{"compound": "LiLa2TaO6", "space_group": "P21/c", "system": "+1% biaxial strain in the (001) plane", "method": "PET-MAD-S 1.6 (machine-learned potential)", "volume [Å³/atom]": 13}